Computed values

PBE+D3(BJ) run on In3GaSe2S2 [P3m1], at 3 GPa finished: lowest optical phonon at the zone centre (negative if imaginary) = 30.20 cm⁻¹
DFT-LDA run on ZnSiN₂ [#156] finished: lowest optical phonon at the zone centre (negative if imaginary) = 169.5 cm⁻¹
PBE+D3(BJ) run on ordered Zr₀.₅Ti₀.₅S₂ [#164], under biaxial strain of +3% in the (0001) plane, other dimensions fixed finished: lowest optical phonon at the zone centre (negative if imaginary) = -25.89 cm⁻¹
DFT-LDA run on ordered NaMg₀.₅Zn₀.₅As [#115], +1% biaxial strain parallel to (001) finished: lowest optical phonon at the zone centre (negative if imaginary) = 102.2 cm⁻¹
GGA-PBEsol run on ordered HgS₀.₅Se₀.₅ [#166] finished: lowest optical phonon at the zone centre (negative if imaginary) = -71.49 cm⁻¹
PBEsol+D3(BJ) run on ordered Mg₀.₅Cd₀.₅S₀.₇₅Se₀.₂₅ [#65], -1% biaxial strain parallel to (010) finished: lowest optical phonon at the zone centre (negative if imaginary) = 43.77 cm⁻¹
SevenNet-0 (machine-learned potential) run on NbHfO₄ [#65] finished: lowest optical phonon at the zone centre (negative if imaginary) = 60.96 cm⁻¹
PBE+D3(BJ) run on HfSSe [#156], -3% biaxial strain parallel to (0001) finished: lowest optical phonon at the zone centre (negative if imaginary) = 107.5 cm⁻¹
PET-OMAD-S (machine-learned potential) run on Al₃P₃N₈ [#166] finished: lowest optical phonon at the zone centre (negative if imaginary) = 270.4 cm⁻¹
PET-OMAD-S (machine-learned potential) run on ZrTe₂, ultrathin sheet, under an in-plane biaxial strain of +6% finished: lowest optical phonon at the zone centre (negative if imaginary) = 96.52 cm⁻¹
PET-MAD-S 1.6 (machine-learned potential) run on Ge5Si3 [P3m1], +0.5% biaxial strain in the (0001) plane finished: lowest optical phonon at the zone centre (negative if imaginary) = 58.35 cm⁻¹
PET-MAD-S 1.6 (machine-learned potential) run on In5P2As3 [Imm2], -1% biaxial strain in the (010) plane finished: lowest optical phonon at the zone centre (negative if imaginary) = 45.20 cm⁻¹